DFT results

Crystal; System; Theory; Remark; log10 γ (reaction probability per gas-phase collision with the surface, no blocking by the layer, 300 °C)
(CH3)2NNH2* → CH3N(CH2)NH2* + H* on Ru(0001) already carrying 9.8 × 10¹⁴ O adatoms/cm²; surface cell area 1.02 nm²; harmonic transition-state theory on RPBE//rev-vdW-DF2; "any barrier to entering the layer is left out; may be too fast, as any rise to the separated fragments isn't counted"; -10.1